La4MgOS6 (P63mc), +3% uniaxial strain along [0001] by DFT-PBE (remark: doubtful) => electron band mass 2.64 m_e
MgCrO₄ (Cmcm, orthorhombic), under uniaxial strain of +2% in the [001] direction, other dimensions fixed by optB88-vdW => electron band mass 2.68 m_e